Computed values

We ran r²SCAN+rVV10 on K2Cs2RbF5 (#12) and found that its mean atomic volume is 22.1 Å³ per atom.

When Pb2SrCs2Se2S2 (#12) is calculated with PET-MAD-S 1.6+D3(BJ) (machine-learned potential), the mean atomic volume is 34.3 Å³ per atom.